Computed values

a free-standing (011) film of 8 cation layers cut from polar orthorhombic (Pca21) Hf0.5Zr0.5O2, polar axis c, Hf and Zr in alternate planes, with 1 H2O taken up on each face and 1 × (H⁺ taken off on the positive face and H⁺ added on the negative face) per 37 Å² cell; r2SCAN+rVV10 (remark: not checked against measurements); deviation of the cation interplanar spacing d_1,2 from its bulk value (planes indexed from the surface with positive polarization charge) -22.0 %; deviation of the cation interplanar spacing d_2,3 from its bulk value (planes indexed from the surface with positive polarization charge) 10.3 %; deviation of the cation interplanar spacing d_3,4 from its bulk value (planes indexed from the surface with positive polarization charge) -3.0 %; deviation of the cation interplanar spacing d_4,5 from its bulk value (planes indexed from the surface with positive polarization charge) 2.3 %; deviation of the cation interplanar spacing d_5,6 from its bulk value (planes indexed from the surface with positive polarization charge) -1.9 %; deviation of the cation interplanar spacing d_6,7 from its bulk value (planes indexed from the surface with positive polarization charge) 3.4 %
substrate-free HfO2 film with a thickness of 6 cation layers, cut parallel to the (100) plane of the polar Pca21 crystal, c as the polar axis, unpassivated; r2SCAN+rVV10 (remark: this method missed its lab check); interlayer relaxation between cation layers 1 and 2 relative to the bulk (numbered from the surface, averaged over both faces) 1.4 %; interlayer relaxation between cation layers 2 and 3 relative to the bulk (numbered from the surface, averaged over both faces) 0.9 %; interlayer relaxation between cation layers 3 and 4 relative to the bulk (numbered from the surface, averaged over both faces) 0.6 %
unsupported 5-cation-layer ZrO2 (111) slab cleaved from the monoclinic P21/c phase, 3 HCl adsorbed on each surface per 49 Å² cell; r2SCAN+rVV10 (remark: not checked against measurements); interlayer relaxation between cation layers 1 and 2 relative to the bulk (numbered from the surface, averaged over both faces) -0.1 %; interlayer relaxation between cation layers 2 and 3 relative to the bulk (numbered from the surface, averaged over both faces) -0.1 %